When trigonal Th2CH2 (space group P-3m1) is calculated with r2SCAN, the crystal density is 9.98 g/cc, the energy above the lowest-energy combination of other phases is -113 meV atom⁻¹, the cohesive energy per atom is 5.47 eV/atom and the electronic density of states at the Fermi level N(E_F) is 0.22 per eV per atom. When orthorhombic Sn2Rh2Sc (space group Pmmn) is calculated with r2SCAN, the formation enthalpy is -0.77 eV/atom.